Calculated properties

Q: What does r2SCAN+rVV10 with independent particles and HSE06's gap, where absorption reaches 1 per μm give for Ca2PCl (R-3m) (remark: by direct transitions alone, 0.33 eV above the indirect gap)?
A: The photon energy at which absorption reaches 1 per μm is 2.55 eV.

Q: What does r2SCAN+rVV10 with independent particles and HSE06's gap, where absorption reaches 1 per μm give for olivine-type Ca2GeS4 (remark: by direct transitions alone, 0.28 eV above the indirect gap)?
A: The photon energy at which absorption reaches 1 per μm is 4.00 eV.

Task: estimate the r2SCAN+rVV10 with independent particles and r2SCAN+rVV10's gap, where absorption reaches 1 per μm result for SbSeI (Pnma) (remark: by direct transitions alone, 0.11 eV above the indirect gap).
Answer: photon energy at which absorption reaches 1 per μm 1.74 eV

Q: What does r2SCAN+rVV10 with independent particles and HSE06's gap, where absorption reaches 1 per μm give for the lithium copper zirconium sulfide LiCuZrS3 (Cmc21) (gap: HSE06, wavelength: 589, thickness: 500)?
A: The photon energy at which absorption reaches 1 per μm is 1.45 eV.

Q: What does r2SCAN+rVV10 with independent particles and HSE06's gap, where absorption reaches 1 per μm give for Rb2Hg3Sn2F12 (R-3)?
A: The photon energy at which absorption reaches 1 per μm is 3.19 eV.

Task: estimate the r2SCAN+rVV10 with independent particles and HSE06's gap, where absorption reaches 1 per μm result for GeS2 (Ibam) (remark: by direct transitions alone, 0.73 eV above the indirect gap).
Answer: photon energy at which absorption reaches 1 per μm 3.76 eV

Q: What does r2SCAN with independent particles and G0W0's gap, where absorption reaches 1 per μm give for Na2B2F4H4 (P1) (gap: G0W0, wavelength: 157, thickness: 500)?
A: The photon energy at which absorption reaches 1 per μm is 10.77 eV.

Task: estimate the r2SCAN with independent particles and HSE06's gap, where absorption reaches 1 per μm result for the titanium tin oxide Ti2SnO5 (P21/c) (remark: by direct transitions alone, 0.30 eV above the indirect gap).
Answer: photon energy at which absorption reaches 1 per μm 3.14 eV

Task: estimate the r2SCAN+rVV10 with independent particles and HSE06's gap, where absorption reaches 1 per μm result for GeAsSe (C2/m) (gap: HSE06, wavelength: 589, thickness: 500).
Answer: photon energy at which absorption reaches 1 per μm 1.91 eV

Q: What does r2SCAN with independent particles and HSE06's gap, where absorption reaches 1 per μm give for the barium copper scandium sulfide BaCuScS3 (Cmcm) (remark: by direct transitions alone, 0.69 eV above the indirect gap)?
A: The photon energy at which absorption reaches 1 per μm is 2.46 eV.

Q: What does r2SCAN+rVV10 with independent particles and HSE06's gap, where absorption reaches 1 per μm give for the potassium barium vanadium sulfide K3BaVS5 (P63mc)?
A: The photon energy at which absorption reaches 1 per μm is 1.18 eV.

Q: What does r2SCAN+rVV10 with independent particles and G0W0's gap, where absorption reaches 1 per μm give for SnHf2GeTe6 (Cm) (gap: G0W0, wavelength: 1064, thickness: 500) (remark: by direct transitions alone, 0.22 eV above the indirect gap)?
A: The photon energy at which absorption reaches 1 per μm is 0.86 eV.